First-principles data

Q: What does DFT-PBEsol give for Li$_{2}$Pd$_{5}$Sb [I4/mmm] (on the lattice of Pd5Cu2Sb)?
A: The electronic density of states near the Fermi level (within about 0.2 eV) is 0.401 states/eV per atom.

Task: estimate the DFT-PBEsol result for zinc-blende beryllium selenide [F$\bar{4}$3m] (-3% biaxial strain in the (111) plane).
Answer: m$_{e}$* 0.33 mₑ

Task: estimate the GW (G₀W₀@r²SCAN) result for ZnAl$_{2}$O$_{4}$ (zinc aluminate) [P$\bar{4}$2m].
Answer: theoretical lowest direct bandgap 5.937 eV

Q: What does EAM (force field) give for Co$_{5}$Mo$_{3}$ [P4/mmm] (remark: doubtful: it relaxed to a cell whose proportions differ from the given one's by over 8%)?
A: The V/N is 13.1 Å³/atom.

Q: What does DFT-r2SCAN give for Ga$_{2}$HfMg$_{2}$Rh$_{2}$Zr [P$\bar{4}$m2] (P-4m2 order with 67% unlike pairs)?
A: The electronic density of states near the Fermi level (within about 0.4 eV) is 0.504 states/eV per atom and the energy relative to the P$\bar{4}$m2 ordering with 100% unlike pairs is 49.62 meV per atom.

Q: What does EV93 give for Ca$_{5}$CrSe$_{6}$ [C2/m]?
A: The largest local spin magnetic moment μ$_{spin}$ is 3.700 μB.

Task: estimate the rev-vdW-DF2 result for BiHgLi [Cmcm].
Answer: formation enthalpy -0.20 eV per atom

Q: What does rVV10 give for C$_{7}$H$_{5}$Br$_{2}$NO$_{2}$ [P$\bar{1}$] (+2% uniaxial strain along [010], other dimensions held) (remark: doubtful)?
A: The m$_{e}$* is 5.83 mₑ.

Q: What does vdW-DF2 give for Sr3Mg2Ag2Bi4 [P-3m1]?
A: The formation enthalpy is -0.64 eV per atom.

Task: estimate the DFT (LDA) result for Hf$_{3}$Ru [Pm$\bar{3}$n].
Answer: electronic density of states near the Fermi level (within about 0.2 eV) 1.149 states/eV per atom

Q: What does DFT-r2SCAN give for B2 GaIr?
A: The density ρ is 15.66 g/cm^3, the nearest-neighbor distance averaged over all atoms is 2.623 Å, the unit-cell parameter a is 3.029 Å and the minimum Ir–neighbor distance d$_{min}$ is 2.623 Å.
Measurements on it find a = 3.004 Å (CsCl type).

Q: What does GW (G₀W₀@r²SCAN) give for MgSSe$_{4}$Zn$_{4}$ [R3m] (+1.5% biaxial strain in the (10-10) plane)?
A: The theoretical lowest direct bandgap is 2.669 eV.